Computed values

Task: estimate the rev-vdW-DF2 result for the reaction CoO(Cp)* → Co(Cp)* + O* on Co(0001) (remark: the barrier may be too low, as DFT didn't follow the whole path; the barrier may be far too high, as the path may not begin at the reactant's lowest pose).
Answer: length of the breaking Co-O bond in the transition state 2.43 angstrom, rigid-slab imaginary frequency at the first-order saddle point, given as a positive number 45 cm-1, Bader charge on the adsorbate in the transition state (net) -1.25 e and ΔZPE‡ (forward) -0.16 eV